HfNi2IrB2 [P6222] / r2SCAN / total magnetic moment per atom 0.00 μB per atom
Sr6Mn5Re6O32 [R-3] / r2SCAN (remark: the magnetic order is undecided) / total magnetic moment per atom 0.10 μB per atom
LiPrNiSn [F-43m] / r2SCAN (remark: 4f moments left out) / total magnetic moment per atom 0.00 μB per atom
Ni3In [P63/mmc] / r2SCAN / total magnetic moment per atom 0.00 μB per atom
Cs2LiSbBr6 [Fm-3m] / r2SCAN+rVV10 / total magnetic moment per atom 0.00 μB per atom
InU2Se6 [Immm] / r2SCAN (remark: the magnetic order is undecided) / total magnetic moment per atom 0.00 μB per atom
ErCoSn [Pnma] / PBE (remark: 4f moments left out) / total magnetic moment per atom 0.00 μB per atom
ScNiAl [P-62m] / r2SCAN / total magnetic moment per atom 0.00 μB per atom
BaAg2In2 [I4/mmm] / PBE / total magnetic moment per atom 0.00 μB per atom
Be(OH)2 [P212121] / PBE / total magnetic moment per atom 0.00 μB per atom
Cu4Mn7O16 [C2/m] / HSE06 / total magnetic moment per atom 0.78 μB per atom
KCrF4 [Cmcm] / r2SCAN+U / total magnetic moment per atom 0.00 μB per atom